First-principles data

Compound & Symmetry & Method & Result \\
\hline
ScMg2Pd3 & Cmmm & DFT (r2SCAN) & EFG V$_{zz}$ (Sc) 1.07 ×10²¹ V/m²; EFG asymmetry parameter η at the Sc site 0.26; size of the Sc NMR quadrupolar coupling C$_{Q}$ 5.69 MHz; highest pure quadrupole resonance frequency of scandium 1.21 MHz \\
La$_{2}$Zn$_{2}$N$_{3}$ & C2/m, No. 12 & DFT (r2SCAN) & Zn–N nearest-neighbor distance 1.99 Å; La–N nearest-neighbor distance 2.57 Å \\
Y$_{3}$Ru$_{3}$Al & Cmcm, No. 63 & DFT (r2SCAN) & ε$_{2}$^inter(0.5 eV) 48; ε$_{2}$^inter(0.75 eV) 40; ε$_{2}$^inter(1 eV) 43; ε$_{2}$^inter(1.25 eV) 40; ε$_{2}$^inter(1.5 eV) 32; ε$_{2}$^inter(2 eV) 22 \\
Na3La2UTe6 & C2/m & r²SCAN+rVV10 shifted to the HSE06 gap & theoretical absorption onset relative to the band gap 0.06 eV; absorption threshold for vertical transitions at α = 10 μm⁻¹ 3.33 eV; direct absorption coefficient at 589 nm 7.2 per μm; maximum theoretical PV efficiency for a 0.5-micrometer-thick absorber (direct absorption only) 30.5 % \\
ZrRhGe & Pnma & DFT (r2SCAN) & theoretical band gap 0.00 eV \\
ZrNi$_{2}$Cu & Pmmn, No. 59 & DFT (r2SCAN) & real part of the dielectric function at 633 nm 0.86; ε″(633 nm) 26 \\
NiPtZn$_{3}$ & C2/c, No. 15 & DFT (r2SCAN) & EFG V$_{zz}$ (Ni) 2.36 ×10²¹ V/m²; EFG asymmetry parameter η at the Ni site 0.01; size of the Ni NMR quadrupolar coupling C$_{Q}$ 9.24 MHz; highest pure quadrupole resonance frequency of nickel 4.62 MHz \\
RbMnRu$_{2}$O$_{8}$ & P-1, No. 2 & r²SCAN shifted to the HSE06 gap & theoretical absorption onset relative to the band gap 0.09 eV; absorption threshold for vertical transitions at α = 10 μm⁻¹ 1.99 eV; direct absorption coefficient at 589 nm 30 per μm; maximum theoretical PV efficiency for a 0.5-micrometer-thick absorber (direct absorption only) 23.9 % \\